DFT results

optB88-vdW//r2SCAN+rVV10 gives the reaction HfCp(NMe2)3 → Hf(NMe2)3* + C5H5* (HfCp(NMe2)3 = (cyclopentadienyl)tris(dimethylamido)hafnium) on bare Mo(110) (1.12 nm² cell) (remark: not checked against measurements) a reaction energy (from the separated reactants to the adsorbed products) of -3.35 eV.
optB88-vdW//rev-vdW-DF2 predicts that the reaction Rh(C2H5)F3* → Rh(C2H5)F2* + F* on Al/Rh-terminated RhAl(110) (remark: this method puts whole depositions too far uphill) has a reaction energy (each species adsorbed separately) of -0.07 eV.
RPBE//rev-vdW-DF2 gives *CH₃C(CH)OH → *CH₂C(CH)OH + *H over Ru(0001) (remark: not checked against measurements) a reaction energy (each species adsorbed separately) of -0.06 eV.
RPBE//rev-vdW-DF2 predicts that the reaction CH3CH* → CH3C* + H* on Pt(111) (remark: not checked against measurements) has a reaction energy (each species adsorbed separately) of -0.77 eV.
r2SCAN+rVV10 gives the reaction O-H* + Si(nPr)(OMe)3 → O-Si(nPr)(OMe)2* + MeOH (Si(nPr)(OMe)3 = trimethoxy(propyl)silane) on amorphous SiO₂ with 4.1 OH per 100 Å² of surface (1.45 nm² supercell) (remark: not checked against measurements; one patch of a glass that a learned potential made; the slab has a lower form) a reaction energy (from the separated reactants to the adsorbed products) of -1.30 eV, a reaction energy (from the separated reactants to the separated products) of -0.90 eV and a desorption energy of the gaseous product of 0.40 eV.
rev-vdW-DF2 predicts that the reaction tmeda* → CH3N(CH3)CH2CHN(CH3)CH3* + H* on Ni-terminated δ-Ni2Si(100) (axes b < a < c) (tmeda: tetramethylethylenediamine) (remark: not checked against measurements) has a reaction energy (each species adsorbed separately) of 0.39 eV.
RPBE//rev-vdW-DF2 predicts that the reaction CH3C(CH2)N* → CH3C(CH)N* + H* on Al-terminated Al3Ta(110) (remark: not checked against measurements) has a reaction energy (each species adsorbed separately) of 0.39 eV.
rev-vdW-DF2 predicts that the elementary step NH₃* + I* → NH₂* + HI* on Rh(111) (remark: not checked against measurements) has a reaction energy (each species adsorbed separately) of 2.16 eV.